Calculated properties

According to r2SCAN, Y2CoIn8 in P4/mmm has a V/N of 22.9 Å3/atom.
At the r²SCAN+rVV10 level, Sb2SeS2 in P21 shows a V/N of 28.4 Å3/atom.